First-principles data

HSE06 on r²SCAN geometries run on amorphous In-Ga-Zn oxide (In:Ga:Zn = 2:1:1), O atom (bonded to 2 In and 1 Ga; to 2 In and 2 Ga without the defect; 2.60 Å from the defect) at an O vacancy holding two H (charge 0; as two H on metals; the missing O was bonded to 1 In, 1 Ga and 1 Zn; nearest metals Zn at 1.5 Å, Ga at 2.0 Å, In at 2.2 Å, Ga at 2.8 Å and Zn at 3.7 Å) (remark: such values missed their lab check; a learned potential made the glass; the sign means little, as η is near 1) finished: ¹⁷O NMR quadrupolar coupling parameter C_Q = -4.21 MHz
HSE06 on r²SCAN geometries run on amorphous indium-zinc oxide (1:2 In:Zn), O atom (bonded to 1 In and 3 Zn; 3.63 Å from the defect) at an O vacancy (charge +2; the missing O was bonded to 2 In and 2 Zn; nearest metals In at 2.2 Å, Zn at 2.3 Å, Zn at 2.4 Å, In at 2.6 Å and Zn at 3.4 Å) (remark: such values missed their lab check; a learned potential made the glass; includes a lasting rearrangement of the glass) finished: ¹⁷O NMR quadrupolar coupling parameter C_Q = 2.91 MHz